Calculated properties

1. the reaction Al(Me-amd)(CH3)2* → Al(Me-amd)(CH3)* + CH3* on Al-terminated Ni2Al3(10-11), Me-amd: N,N'-dimethylacetamidinate: RPBE//rev-vdW-DF2 (remark: this method puts whole depositions too far uphill) Δ_rE for separately adsorbed species -0.83 eV
2. H-passivated Si(100)-2×1 surface made up of H–Si–Si–H dimers, band of the C-O stretch of O bonded to C and Ir (mixed with the C-C stretch of CH bonded to two C; the higher in wavenumber of 2 such; 2 modes per cell) at the reacting site after the step Si-H* + Ir(acac)3 → Si-Ir(acac)2* + Hacac, simulation cell of 1.2 nm²: DFT-PBEsol (remark: the product may have lower forms) mean bond distance of the stretching bonds 1.287 Å
3. TiN(001)/HfO2(010)/TiN(001) heterostructure with HfO2 in the monoclinic phase, Ti atom (bonded to 1 C at 1.95 Å and 5 N at 2.08 to 2.21 Å; bonded to the added C; in the electrode's outer plane) at interstitial C (2.1 Å into the monoclinic HfO2(010) from the electrode's outer plane) in a stack: PBEsol ΔSCF on r²SCAN geometries (remark: atoms' shifts narrowly missed their lab check; one small model of the interface; the stack has a lower, rebuilt form; includes a wider rearrangement of the stack; atoms move off their sites) Ti 2p3/2 BE (vs. E_F, calibrated to one measured line) 455.70 eV, ΔBE of Ti 2p (reference: mean line inside the electrode, defect absent) 0.18 eV, titanium 2p chemical shift excluding final-state screening, referred to the average photoemission line inside the electrode when the defect is not present -0.10 eV, Ti 2p CLS, final-state part (ref. electrode interior mean, no defect) 0.28 eV
4. Sn in place of one Ti atom 2.2 Å below the Ti(0001) surface: BEEF-vdW on rescaled rev-vdW-DF2 geometries (remark: the same calculation in rev-vdW-DF2 missed its lab check on pure metals; magnetic, but relaxed without spin; reference state: magnetic, but relaxed without spin) solute segregation energy (zero at the corresponding site 4.5 Å deep, negative where this site is more stable) 0.37 eV
5. an O vacancy with 2 N in place of 2 O beside it near the interface of amorphous Al2O3 on β-Ga2O3(-201), 1.1 Å into the amorphous Al2O3 from interface 1: hybrid DFT (HSE06) (remark: one site in one model; the defect moves or rebonds away from this site) net spin moment, q = +1 1 μB, max. Hirshfeld spin per atom (N, q = +1) 0.52 μB
6. ZrSiO4 in the amorphous state, one N2 molecule, deepest energy well in a single cell, centered 2.71 Å from the closest atom of the undisturbed matrix, with a closest contact of 2.51 Å between N and Zr: r²SCAN+rVV10 (remark: not checked against measurements; a learned potential made the glass; bonds of the glass change) dissolution energy (referenced to the free gas, negative if favorable) -0.25 eV, vibrational zero-point contribution to the solution energy E_sol 0.06 eV
7. the aqueous cleavage of the Si-Si bond of SiF3-Si(SiH3)(GeH3)2 (a cluster model of SiGe) by HF2⁻, 3 further explicit waters, etchant at 1 mol/L, associative path: ωB97M-V/C-PCM//B3LYP-D4 (remark: this method missed its lab check) free energy of transition state TS4 relative to the separated reactants, Si-O formation with transfer of one H, 25 °C 25.1 kJ/mol, free energy of the fourth intermediate referenced to the isolated reactants, bond broken with a new group on the centre, T = 25 °C 24.8 kJ/mol, Gibbs free energy change from the isolated reactants to the fifth transition state, which involves 2 hydrogen transfers, at 25 °C 26.5 kJ/mol, free energy of the product complex with respect to the isolated reactants at 25 °C -130.9 kJ/mol
8. monoclinic O2Zr (space group P21/c), (Hf_Zr + Al_Zr) complex, charge 0, spin 1/2, about C1 symmetry, nucleus: Zr with 7 O at 2.05 to 2.32 Å, 2.32 Å from the atom with the most spin: hybrid DFT (HSE06) (remark: a lower, rearranged state exists; the isotropic part is numerically unsure by about 3 MHz; the isotropic part lacks core polarization) zirconium-91 principal hyperfine coupling (smallest in magnitude) 7.71 MHz, zirconium-91 principal hyperfine coupling (intermediate in magnitude) 8.21 MHz, largest-magnitude principal value of the ⁹¹Zr hyperfine tensor 9.66 MHz
9. gaseous GeMe3(SiMe3), name: trimethyl(trimethylsilyl)germane: binary-encounter-Bethe (BEB) theory on G0W0 levels//ωB97X-D3(BJ) (remark: not checked against measurements) peak position of the electron-impact ionization cross section 66 eV
10. transfer of an H atom from adsorbed Mo((CH3)3CN)2(N(CH3)2)2 to the Mo(321) surface, giving Mo((CH3)3CN)2(CH3NCH2)(N(CH3)2)* + H*, with 5.4 Al atoms per nm² already adsorbed, A = 1.67 nm²: RPBE//rev-vdW-DF2 (remark: the reactant is unbound in this method, so this means little) activation energy from the adsorbed reactant 0.50 eV
11. freestanding Hf0.5Zr0.5O2 membrane with (100) faces and 6 cation layers, derived from the polar oIII polymorph (Pca2_1), 1 HCl adsorbed for every 26 Å² of each face, alternately stacked Hf and Zr planes, polar direction parallel to c: LDA on r²SCAN+rVV10 geometries (remark: not checked against measurements; the bare film is only metastable) binding energy per adsorbed HCl relative to the pristine film (negative for favorable binding) -2.106 eV
12. gaseous TeMeBr, name: bromo(methyl)tellurium: G0W0@ωB97X-D3(BJ)//ωB97X-D3(BJ) IE of occupied level 1, numbered from the top with degenerate levels merged 8.1 eV
13. single Os adatom on unpassivated Ti-terminated TiN(111): rev-vdW-DF2 (remark: the same calculation in r2SCAN+rVV10 missed its lab check on barriers; the program warned about an electronic state) minimum activation energy for surface diffusion by hopping 0.322 eV
14. amorphous Ga-Zn oxide (Ga:Zn = 1:1), Ga atom (bonded to 4 O; 3.14 Å from the defect) at interstitial H (charge -1; as H on metal; nearest metals Zn at 1.7 Å, Zn at 1.7 Å, Ga at 3.1 Å, Ga at 3.2 Å and Ga at 3.4 Å): LAK on r²SCAN geometries (remark: such values missed their lab check; a learned potential made the glass; usually not the lowest form at this charge) ⁷¹Ga C_Q 18.8 MHz
15. amorphous 2:1:3 indium-gallium-zinc oxide, O atom (bonded to 2 In and 1 Zn; 3.27 Å from the defect) at an O vacancy holding one H (charge +1; as H on metal; the missing O was bonded to 4 In; nearest metals In at 2.1 Å, In at 2.2 Å, In at 2.4 Å, In at 2.7 Å and Zn at 3.0 Å): LAK on r²SCAN geometries (remark: such values missed their lab check; a learned potential made the glass) ¹⁷O C_Q 4.30 MHz
16. La,Sc-codoped m-ZrO2 (P21/c), 3.12% La and 3.12% Sc per cation site, compensating V_O on 1.56% of O sites, zero stress, one Zr30LaScO63 special quasirandom structure (SQS): DFT (r2SCAN) (remark: not checked against measurements) average high-frequency dielectric constant ε_∞ 4.82
17. TiI4 adsorbed on Al-terminated γ-TiAl(110) precovered with 17.5 Al per nm², A = 1.37 nm²: rev-vdW-DF2 (remark: this method missed its lab check on clean surfaces; an adsorbed state may be short-lived; it may split as it lands) binding energy to the surface (negative if bound) -2.07 eV
18. α-SiO2 (cristobalite) (101) functionalized with 4.9 NH2 groups per nm², etch step (*O)2SiF2 + HF(g) + HF(g) → (*O)SiF3 + *OH + HF(g) (HF breaking the Si-O back bond, with a second HF as the proton's relay; once the site has reacted with 1 HF), in-plane cell area of 1.63 nm²: r²SCAN+rVV10 (remark: the surface is metastable, as it has a lower form) ZPE(TS) − ZPE(adsorbed reactant) -0.04 eV, vibrational zero-point correction to the saddle-point energy relative to the infinitely separated reactants 0.09 eV, zero-point energy correction to the co-adsorption energy of the two reactant molecules 0.13 eV, zero-point vibrational energy (ZPVE) correction to the reaction energy, with reactants and products at infinite separation 0.11 eV
19. wurtzite GaN (space group P63mc), F on N's site next to Li on Ga's site, charge 0, atom: F with 3 Ga at 2.11 to 2.16 Å and 1 Li at 2.23 Å, part of the defect: HSE06 ΔSCF on r²SCAN geometries (remark: such values missed their lab check, which had only other elements) F 1s core-level binding energy shift relative to substitutional F on the N site in charge state +2 -0.80 eV
20. CNb (space group Fm-3m), point defect Pt_i: optB86b-vdW on r²SCAN geometries (remark: not checked against measurements; it pushes an atom of C off its site) dissolution energy of Pt, referenced to bulk Pt 7.23 eV
21. the sublimation Cd2(C7H14NS2)4(s) → Cd2(C7H14NS2)4(g) (C7H14NS2 has SMILES CC(C)N(C(=S)[S-])C(C)C), molecular crystal, space group P21/c, 2 formula units per primitive cell: r²SCAN-D4//rev-vdW-DF2 (remark: the same calculation in rev-vdW-DF2 missed its lab check on differences between like compounds) sublimation energy at 0 K without ZPE 236.6 kJ/mol, solid-to-gas enthalpy change at 298 K 233.6 kJ/mol, D4 dispersion contribution to the static sublimation energy 146.0 kJ/mol
22. 2H-AlN, (Mg_Al + Mg_Al) complex, charge +1, spin 3/2, about C1 symmetry, nucleus: N with 2 Al at 1.87 to 1.88 Å and 2 Mg at 2.05 to 2.09 Å, with the most spin: hybrid DFT (HSE06) nitrogen-14 hyperfine interaction tensor eigenvalue closest to zero -5.45 MHz, ¹⁴N principal hyperfine coupling constant (middle by magnitude) -5.84 MHz, largest-magnitude principal value of the ¹⁴N hyperfine tensor 25.1 MHz, core contribution to A_iso(¹⁴N) -10.7 MHz
23. Ta_2 cluster on the hydroxylated (-111) surface of monoclinic HfO2 with 2.3 nm⁻² terminal OH and 2.3 nm⁻² bridging OH, lowest-energy configuration found, surface reaction allowed: HSE06+D3(BJ)//r²SCAN+rVV10 (remark: the same calculation in r2SCAN+rVV10 missed its lab check; it reacts with the surface, and a lower structure may well be missing) E_bind per atom, free-atom reference (positive = stable) 5.30 eV
24. V on graphene (one adsorbed atom): transition-state theory on rev-vdW-DF2 with r²SCAN+rVV10's prefactor (remark: the same calculation in r2SCAN+rVV10 missed its lab check on barriers; a closer site of lower spin may have been missed) rate constant k_hop(25 °C) per path, easiest direction 2.4e+08 s⁻¹, rate constant k_hop(100 °C) per path, easiest direction 1.4e+09 s⁻¹, rate constant k_hop(250 °C) per path, easiest direction 1.1e+10 s⁻¹, rate constant k_hop(400 °C) per path, easiest direction 3.3e+10 s⁻¹
25. an O vacancy with added F near the interface of amorphous Al2O3 on monolayer MoS2, 1.5 Å into the amorphous Al2O3 from interface 1: HISS (remark: one site in one model; shallow levels aren't counted) charge state stable throughout the bandgap of single-layer MoS2 1 e
26. gas-phase dissociative ionization e⁻ + VHEt3 → VEt3⁺ (rearranged) + H + 2 e⁻: ωB97M-V//ωB97X-D3(BJ) (remark: not checked against measurements) thermodynamic threshold energy at 0 K 8.46 eV
27. a-GaZnO (Ga:Zn = 1:5), Zn atom (bonded to 4 O; 3.75 Å from the defect) at an O vacancy (charge 0; the missing O was bonded to 4 Zn; nearest metals Zn at 1.3 Å, Zn at 1.7 Å, Zn at 1.8 Å, Zn at 2.9 Å and Zn at 3.5 Å): DFT (r2SCAN) (remark: such values missed their lab check; a learned potential made the glass; the sign means little, as η is near 1) electric quadrupole interaction constant C_Q(⁶⁷Zn) 20.1 MHz, asymmetry parameter η of the electric field gradient tensor 0.93
28. ligand-exchange pathway from NbBr5 + SiH2I2 to NbBr4I + SiH2BrI in the gas phase: ωB97X-D3(BJ) entropy of the singlet transition state relative to the separated reactants at 298 K and 1 bar -188.0 J/(mol K), ΔE_ZPE (singlet TS minus separated reactants) 2.6 kJ/mol
29. substitutional Zr at a lattice site 1.7 Å below the ferromagnetic Ni(100) surface: r²SCAN+rVV10 on rescaled rev-vdW-DF2 geometries (remark: the same calculation in rev-vdW-DF2 missed its lab check on pure metals) E_sub (Zr from Zr(s), Ni to FM Ni(s)) -0.70 eV, solute segregation energy (zero at the corresponding site 5.2 Å deep, negative where this site is more stable) -0.19 eV
30. α-MoTe2, point defect Co_Mo: r²SCAN+rVV10 net atomic charge of Co from Bader analysis, defect charge state +1 0.12 e, net atomic charge of Co from Bader analysis, defect charge state 0 0.13 e, net atomic charge of Co from Bader analysis, defect charge state -1 0.16 e, net atomic charge of Co from Bader analysis, defect charge state -2 0.16 e
31. the reaction BH3* → BH2* + H* on Rh(111) precovered with 2.5 Me-amd per nm², 1.57 nm² cell, Me-amd: N,N'-dimethylacetamidinate: r²SCAN+rVV10//rev-vdW-DF2 (remark: the same calculation in rev-vdW-DF2 missed its lab check on clean surfaces' barriers; any barrier to entering the layer is left out; the slab's lower magnetic state isn't used) apparent activation barrier, referenced to the gas-phase reactant -2.87 eV
32. substitutional Rh at a site 2.3 Å below the Pt(111) surface: rev-vdW-DF2 (remark: this method missed its lab check on pure metals) Rh-for-Pt substitution energy vs. solid rhodium and platinum -0.04 eV, solute segregation energy (zero at the corresponding site 4.6 Å deep, negative where this site is more stable) 0.00 eV